Simulation summary

1. MgZnSiO4 [I212121]: GGA-PBEsol atomic volume 11.3 A^3/atom
2. Al2TeSe, two-dimensional (2D) nanosheet: GGA-PBE length of lattice vector a 3.949 angstrom, distance between the outermost atomic planes 5.020 angstrom
3. SnHfS2Te2 [P3m1], point defect Ga(Sn), (0001)-oriented, in-plane biaxial strain of -0.5%, 1 of 4 sites doped: LDA (remark: doubtful: it includes the strain energy of another functional's geometry) energy of substitution -0.21 eV
4. Hf3CoPd2Ge3 [Amm2], (010) surface, 17.7 Å film: LDA work function Φ 3.74 eV
5. BN [P-6m2], sheet, 4 layers: HSE (remark: doubtful) E_vac − E_CBM 0.98 eV; vs lab value: BN (cubic, F-43m): electron affinity = -0.3 eV
6. NbCs2SbO6 [Fm-3m]: MACE-MPA-0 (machine-learned potential) E_form -1.87 eV per atom
7. Y-Sc-Cu compound Y3ScCu4 [Im-3m], point defect Sr(Sc), sublattice concentration 1/4: revPBE (remark: doubtful: it includes the strain energy of another functional's geometry) energy of substitution 0.51 eV
8. tantalum vanadium oxide TaVO4 [Cmmm], (100) surface, 9.8 Å thick film: vdW-DF electronic DOS in a window of about ±0.2 eV centered on the Fermi energy 0.396 states/eV per atom, spin polarization around the Fermi energy 61.25 %, maximum local spin moment 2.145 Bohr magnetons
9. α-quartz silica, (0001) surface, 5.5 Å thick film: PBE+D4 E_vac − E_CBM 4.59 eV; vs lab value: SiO2 (amorphous): electron affinity = 0.9 eV (300 K, approximate)
10. TaP [I41md]: GGA-PBEsol E_form -1.02 eV per atom
11. InAlAsSb [R3m], Se substituting for As, 1 in 7: GGA-PBEsol (remark: doubtful) electronic DOS in a window of about ±0.4 eV centered on the Fermi energy 0.138 states/eV per atom
12. W-Nb compound WNb [Cmmm], (100) surface, 9.6 Å thick film: LDA electronic DOS in a window of about ±0.2 eV centered on the Fermi energy 1.216 states/eV per atom
13. K6Si2O7 [P2_1/c], point defect V(K)× (site 1 of 3), 30-atom simulation cell, with respect to the elemental phases: r2SCAN+D3(BJ) (remark: doubtful: it includes the strain energy of another functional's geometry) E_f 4.18 eV
14. tin germanide SnGe [P-6m2], (0001) surface, film thickness: 7.2 Å, termination: H: LDA ionization potential (IP) 4.35 eV
15. W-Sn compound WSn2 [P6_222], (0001) surface, 7.5 Å thick film: GGA-PBEsol (remark: doubtful: it includes the strain energy of another functional's geometry) specific surface energy 1.24 J/m^2
16. calcium diazenide (CaN2) [I4/mmm], (100) surface, 5.3 Å thick film: GGA-PBEsol calculated VBM–CBM gap 0.00 eV